DFT results

Calculations on germanium-site nickel in alpha-quartz GeO$_{2}$ (space group P3$_{1}$21) with DFT-r2SCAN (remark: this charge state isn't settled) yield a nearest-neighbour Ni–O distance, charge state +5 of 1.80 Å, an off-centre displacement of the Ni atom at charge +5 of 1.81 Å, a nearest-neighbour Ni–O distance, charge state +3 of 1.71 Å, an off-centre displacement of the Ni atom at charge +3 of 0.48 Å, a nearest-neighbour Ni–O distance, charge state 0 of 1.79 Å and an off-centre displacement of the Ni atom at charge 0 of 0.01 Å.